Calculated properties

compound & symmetry & case & method & remark & near-Fermi-level density of states (DOS, window half-width ≈ 0.2 eV) [states/eV per atom] \\
\hline
Mo$_{3}$P$_{2}$Ru$_{3}$ & Pm & at p = 4 GPa & DFT-r2SCAN & - & 0.677 \\
Ga$_{2}$NP & P$\bar{6}$m2 & keeping the Al$_{2}$NP lattice & PBE+D4 & doubtful & 0.057 \\